Computed values

At the r²SCAN molecular dynamics level, one impact of a neutral 4 eV Xe atom on clean (111)-oriented platinum surface (incident at 45° from the normal, on a line that passes 0.44 Å from Pt at the top and 1.89 Å from Pt at the top, slab at 0 K) (remark: not checked against measurements; one trajectory, not a mean) shows a final count N_broken of broken slab bonds of 0.00. According to r²SCAN molecular dynamics, one impact of a neutral 50 eV Ar atom on a-Si3N4 with F and NH after structural rearrangement (incident along the normal, on a line that passes 1.77 Å from H 0.7 Å above the top and 1.30 Å from N at the top, slab at 0 K) (remark: not checked against measurements; a longer run might end differently; one trajectory, not a mean; a learned potential made the glass) has a number of the slab's bonds left broken (between the atoms that remain, after relaxing) of 3 and a number of new bonds in the slab (between the atoms that remain, after relaxing) of 5.